anisotropic Eliashberg theory in PBEsol predicts that Heusler Cu₂ZnAl has a superconducting critical temperature Tc (anisotropic Migdal–Eliashberg) of 0.0 K. r²SCAN gives ScHO [I41md] a calculated band gap of 3.93 eV. r2SCAN+rVV10 gives LiGeBr3 [Pnma] an atomic volume of 25.3 Å^3/atom. LDA gives tetragonal LaIr₂Sn₂ [I4/mmm] an E_form of -0.49 eV per atom. r²SCAN gives CsTc2As2 [I4/mmm] (remark: the magnetic order is undecided) a net magnetization of 0.23 μB per atom. LDA gives NbPdZn2 [Fm-3m] an E_form of -0.15 eV per atom. r2SCAN, for the best-conducting or the mean polarisation gives trigonal Cs₅Ag₃Cl₄ [P3̄m1] a photon energy at which the interband ε2 reaches 1 for the best-conducting or the mean polarization of 0.52 eV and a lowest plasmon energy for the most conductive or the average polarisation of 2.18 eV. r2SCAN+rVV10 gives monoclinic ReAlSi [C2/m] a density ρ of 9.96 g cm⁻³, an energy above the convex hull of competing phases of 32 meV atom⁻¹ and a cohesive energy (E_coh) of 5.95 eV per atom. r²SCAN gives orthorhombic MgHSCl [Pmn2₁] an E_form of -1.30 eV per atom. r2SCAN+rVV10, for the best-conducting or the mean polarisation predicts that tetragonal CsFe₂P₂ [I4/mmm] has a lowest plasmon energy for the most conductive or the average polarisation of 13.41 eV. PBEsol, from the optical spectrum predicts that hexagonal Mg₆PdGa₂ [P6̄2m] (wavelength: 300, thickness: 10) has a Drude plasma frequency of 5.31 eV. r²SCAN gives tetragonal Ta₂AuBe₂ [P4/mbm] a net magnetization of 0.00 μB per atom.